HfO2:Ca (Pca2₁, 3.12% cation-site substitution, 1.56% of O sites vacant for charge balance), epitaxially strained to the (001) plane of the polar phase at +1% biaxial strain, in its own lowest-energy orientation, single Hf31CaO63 SQS
functional: r2SCAN+rVV10
Bader charge of Ca (average): 1.58 e
Bader charge of Hf (average): 2.73 e
Bader charge of O (average): -1.37 e

polar orthorhombic (Pca21) Hf0.5Zr0.5O2 with Ca on 6.25% of the cation sites and compensating vacancies on 3.12% of the O sites, (001) film at -2% biaxial strain, one quasi-random Hf15Zr15Ca2O62 cell
functional: r2SCAN+rVV10
Bader charge of Ca (average): 1.58 e
Bader charge of Hf (average): 2.72 e
Bader charge of Zr (average): 2.68 e
Bader charge of O (average): -1.36 e

calcium-doped tetragonal ZrO2 (space group P42/nmc) with Ca on 3.12% of its cation sites and compensating vacancies on 1.56% of its O sites, epitaxially strained to the (111) plane of the polar phase at -3% biaxial strain, in its own lowest-energy orientation, single Zr31CaO63 SQS
functional: r2SCAN+rVV10
remark: the tetragonal cell is distorted, and is tetragonal only on average
Bader charge of Ca (average): 1.58 e
Bader charge of Zr (average): 2.68 e
Bader charge of O (average): -1.34 e

tetragonal P42/nmc phase of Hf0.5Zr0.5O2 with Ca on 3.12% of the cation sublattice, 1.56% of O sites vacant for charge compensation and a further 3.12% vacant without compensation, cell and ions relaxed to zero stress, single Zr16Hf15CaO61 SQS cell
functional: r2SCAN+rVV10
Bader charge of Ca (average): 1.58 e
Bader charge of Hf (average): 2.73 e
Bader charge of Zr (average): 2.55 e
Bader charge of O (average): -1.37 e